IrPt$_3$Si$_2$ (P$\bar{4}$m2) by PBEsol => bulk modulus 247 GPa
MoZrHfN$_3$ (P6$_3$mc) by PBEsol => bulk modulus 293 GPa
In2S2Se (I41md) by PET-OMAD-S (machine-learned potential) => bulk modulus 19 GPa
ZnRh2 (Fd-3m) by HSEsol => bulk modulus 203 GPa
Cu$_2$Sn$_2$AsBiSb$_2$ (C2) by PBEsol => bulk modulus 44 GPa
VSn2S6 (R-3) by HSE06+D3(BJ) => bulk modulus 46 GPa
MnGeF$_6$ (P$\bar{1}$) by PET-OMat-S (machine-learned potential) => bulk modulus 22 GPa
ZnCN$_2$ (zinc cyanamide) (I$\bar{4}$m2) by LDA => bulk modulus 100 GPa
AcCsSeTe (R3m) by PBEsol => bulk modulus 28 GPa
Pb$_2$AcNaSe$_4$ (I4/mmm) by MACE-MPA-0 (machine-learned potential) => bulk modulus 41 GPa
In2SnS (R-3m) by LDA => bulk modulus 56 GPa
B2 AlSc (Pm$\bar{3}$m) by PBEsol => bulk modulus 82 GPa